Calculated properties

V_O–N complex near the a-Al2O3/a-InGa3Zn2O8 interface, 0.8 Å into the amorphous InGa3Zn2O8 from interface 2 by DFT-r2SCAN (remark: one site in one model; a lower structure may be missing; includes a wider rearrangement of the stack; not checked against measurements) => nitrogen binding energy (positive when bound, relative to the free atom) for a charge-conserving reaction at q = +2 1.30 eV, binding energy Eb referenced to an isolated N atom, positive for a bound state, for the Fermi level at the valence band maximum of amorphous InGa3Zn2O8 2.32 eV
V_O–N complex near the a-Al2O3/a-InGaZnO4 interface, 0.6 Å into the amorphous Al2O3 from interface 1 by DFT-r2SCAN (remark: one site in one model; a lower structure may be missing; a lower electronic state wasn't relaxed; includes a wider rearrangement of the stack; not checked against measurements) => binding energy Eb referenced to an isolated N atom, positive for a bound state, for the Fermi level at the valence band maximum of amorphous InGaZnO4 1.64 eV
V_O–N complex near the a-HfO2/a-In3GaZn2O8 interface, 0.5 Å into the amorphous In3GaZn2O8 from interface 2 by HISS (remark: one site in one model; not checked against measurements) => nitrogen binding energy (positive when bound, relative to the free atom) for a charge-conserving reaction at q = +1 4.27 eV, nitrogen binding energy (positive when bound, relative to the free atom) for a charge-conserving reaction at q = 0 4.37 eV
V_O–N complex near the a-HfO2/a-In2O3 interface, 5.4 Å into the amorphous HfO2 from interface 1 by HISS (remark: one site in one model; not checked against measurements) => nitrogen binding energy (positive when bound, relative to the free atom) for a charge-conserving reaction at q = 0 5.40 eV
an O vacancy with added N near the interface of amorphous SiO2 on amorphous InGaZnO4, 2.2 Å into the amorphous InGaZnO4 from interface 1 by DFT-r2SCAN (remark: one site in one model; a lower structure may be missing; a nearby site is lower; a lower state of another sort isn't counted; includes a wider rearrangement of the stack; an unsure charge correction; not checked against measurements) => binding energy Eb referenced to an isolated N atom, positive for a bound state, for the Fermi level at the valence band maximum of amorphous InGaZnO4 3.98 eV
V_O–N complex near the a-HfO2/a-InGaZn4O7 interface, 1.0 Å into the amorphous HfO2 from interface 1 by DFT-HSE06 (remark: one site in one model; the defect moves or rebonds away from this site; a lower structure may be missing; not checked against measurements) => binding energy Eb referenced to an isolated N atom, positive for a bound state, for the Fermi level at the conduction band minimum of amorphous InGaZn4O7 2.55 eV
V_O–N complex near the a-Al2O3/a-InGaZn4O7 interface, 6.4 Å into the amorphous InGaZn4O7 from interface 1 by HISS (remark: one site in one model; a lower structure may be missing; includes a wider rearrangement of the stack; not checked against measurements) => nitrogen binding energy (positive when bound, relative to the free atom) for a charge-conserving reaction at q = +2 2.48 eV, binding energy Eb referenced to an isolated N atom, positive for a bound state, for the Fermi level at the valence band maximum of amorphous InGaZn4O7 4.14 eV, nitrogen binding energy (positive when bound, relative to the free atom) for a midgap Fermi level in amorphous InGaZn4O7 2.48 eV
O vacancy with added N near the interface of SiO2 on Si3N4, 0.2 Å into the amorphous Si3N4 from interface 1 by DFT-r2SCAN (remark: one site in one model; not checked against measurements) => nitrogen binding energy (positive when bound, relative to the free atom) for a charge-conserving reaction at q = 0 5.34 eV, binding energy Eb referenced to an isolated N atom, positive for a bound state, for the Fermi level at the valence band maximum of amorphous Si3N4 5.34 eV, nitrogen binding energy (positive when bound, relative to the free atom) for a midgap Fermi level in amorphous Si3N4 6.36 eV
an O vacancy with added N near the interface of amorphous HfO2 on amorphous InGa3Zn2O8, 2.5 Å into the amorphous InGa3Zn2O8 from interface 1 by DFT-r2SCAN (remark: one site in one model; includes a wider rearrangement of the stack; not checked against measurements) => nitrogen binding energy (positive when bound, relative to the free atom) for a charge-conserving reaction at q = +1 3.60 eV, nitrogen binding energy (positive when bound, relative to the free atom) for a charge-conserving reaction at q = 0 3.83 eV
nitrogen-decorated oxygen vacancy close to the a-Al2O3/bixbyite-In2O3(001) interface, 0.0 Å into the bixbyite In2O3 from interface 1 by HISS (remark: one site in one model; not checked against measurements) => nitrogen binding energy (positive when bound, relative to the free atom) for a charge-conserving reaction at q = 0 4.36 eV, binding energy relative to an isolated N atom with the Fermi level at the conduction band minimum of bixbyite In2O3 (positive = bound) 5.06 eV